Computed values

Compound & Space group & System & Theory & Remark & Result \\
\hline
Zn2SSe & Pmm2 & - & DFT-r2SCAN & - & lattice constant a 3.909 Å; lattice constant b 3.910 Å; lattice constant c 16.58 Å \\
SrPd$_5$Bi$_2$ & - & (001) film, about 12 Å thick (on the ordered crystal's own axes) & AM05 & - & work function 4.01 eV \\
(010) Sr$_2$Pt$_2$In surface & C2/c, monoclinic & 11.9 Å film & vdW-DF2 & - & density of states within about 0.2 eV of the Fermi level 0.416 states/eV per atom \\
Mg$_3$HfAu$_4$ & P4/mmm, tetragonal & - & DFT-PBEsol & - & lowest optical phonon at the zone centre (negative if imaginary) 45.36 cm⁻¹ \\
MgCd$_3$Hg$_3$S$_7$ & P1, triclinic & - & r2SCAN+rVV10 & - & calculated widest gap near the Fermi level 0.834 eV; calculated gap between filled and empty levels 0.834 eV \\
(101) V$_5$GaGe$_2$ surface & I4/mcm, tetragonal & 4.3 Å film & DFT-r2SCAN & - & surface energy 2.00 J/m2 \\
VCuGa$_2$ & P4/mmm, tetragonal & neutral Ga-on-vanadium antisite, 32-atom cell & DFT-r2SCAN & - & mean outward shift of the defect site's first shell of neighbours 0.018 Å; largest shift of a host atom 0.052 Å \\
(010) Sc$_6$PAs$_5$ surface & C2/m, monoclinic & 11.4 Å film & SG4 & - & work function 4.05 eV \\
Pt9InSn2 & P4/mmm & neutral Pt-on-Sn antisite, 24-atom cell & DFT-r2SCAN & - & density of states within about 0.4 eV of the Fermi level 0.767 states/eV per atom \\
Rb$_2$LiAlF$_6$ & P$\bar{3}$m1, trigonal & In-for-Al substitution, 1 in 6 & AM05 & doubtful: it includes the strain energy of another functional's geometry & substitution energy 4.74 eV \\
LiIrGa2 & Fm-3m & Si substituting for Ga, 1 in 16 & vdW-DF-C09 & - & density of states within about 0.4 eV of the Fermi level 0.402 states/eV per atom \\
PdAuIn2 & P-3m1 & (10-10) surface, 10.9 Å film & r2SCAN+SOC & - & work function 4.00 eV \\
Sn$_3$Si$_4$C$_3$ & P1, triclinic & Ge-for-C substitution (site 3 of 3), 1 in 9 & r2SCAN+SOC & - & density of states within about 0.4 eV of the Fermi level 0.138 states/eV per atom \\
hexagonal U$_3$O$_8$ & - & - & mTASK & - & largest spin moment on one atom 0.828 μB \\
CaLaNi$_4$In$_2$ & Pmm2, orthorhombic & - & DFT (LDA) & - & density of states within about 0.4 eV of the Fermi level 0.751 states/eV per atom \\
(100) ZrNbGa surface & I4/mmm, tetragonal & 9.6 Å film & r2SCAN+SOC & - & calculated band gap 0.00 eV \\
Sc2LiGa2 & P4/mbm & - & WC & doubtful: it includes the strain energy of another functional's geometry & formation energy -0.46 eV/atom \\
(010) SrAgCrTe$_3$ surface & P2$_1$/m, monoclinic & 6.3 Å film & r2SCAN+rVV10 & - & net magnetic moment 0.50 μB/atom \\
Pd5BiSe2 & - & Sb substituting for Bi in a sheet, 1 in 4 & DFT-PBEsol & - & density of states within about 0.4 eV of the Fermi level 0.584 states/eV per atom \\
(010) Tl$_3$SeF surface & P2$_1$/m, monoclinic & 8.5 Å film & BEEF-vdW & - & ionization energy 4.55 eV \\
GeSb$_2$Te$_4$ & R3m, rhombohedral & Hf-for-Sb substitution (site 2 of 2), 1 in 8 & r2SCAN+rVV10 & - & lattice constant a 4.222 Å; lattice constant c 42.79 Å; mean distance from the doped site to its 6 nearest neighbours 2.905 Å; change in volume per atom -0.221 % \\
(001) Pt$_5$Cu$_6$Zn surface & Immm, orthorhombic & 17.1 Å film & DFT-r2SCAN & - & surface energy 1.91 J/m2 \\
(11$\bar{2}$0) Sr$_4$HgPb$_2$ surface & R$\bar{3}$m, rhombohedral & 8.5 Å film & DFT-HSE06 & doubtful: it includes the strain energy of another functional's geometry & surface energy 0.56 J/m2 \\
Ta2WSe2Te4 & P3m1 & As substituting for Se (site 1 of 2), 1 in 8 & r2SCAN+rVV10 & doubtful: the cells may differ in a second way, such as a distortion that only some of them made, so their differences needn't come from the stated change & density of states within about 0.4 eV of the Fermi level 0.543 states/eV per atom \\
Sc$_2$PdCu & P4/mmm, tetragonal & - & WC & - & density of states within about 0.4 eV of the Fermi level 0.794 states/eV per atom \\
PoHgSe$_2$ & C2/m, monoclinic & sheet, 3 layers & MGGAC & - & calculated band gap 1.21 eV \\
(110) chalcopyrite ZnSnN$_2$ surface & - & 6.7 Å film & AM05 & - & ionization energy 5.27 eV \\
Rb$_2$KAs & P6$_3$/mmc, hexagonal & - & HSE12s & - & calculated band gap 0.45 eV \\
(010) Ca$_3$Zn surface & Pnma, orthorhombic & 5.0 Å film & r2SCAN+rVV10 & - & surface energy 0.62 J/m2 \\
fluorite PaO$_2$ & - & Gd-for-Pa substitution, 1 in 8 & DFT-PBEsol & - & substitution energy -0.83 eV \\
Sr$_6$S$_5$Se & C2/m, monoclinic & - & DFT-HSE06 & - & calculated band gap 3.37 eV \\
Sr$_3$PbBa$_2$B$_2$N$_6$ & I4mm, tetragonal & - & PET-MAD-S 1.6 (machine-learned potential) & - & highest zone-centre vibration of the computed cell 1640 cm⁻¹; energy of mixing from Sr2BaBN3 and Pb2BaBN3 in the P4/mmm structure -26.72 meV/atom \\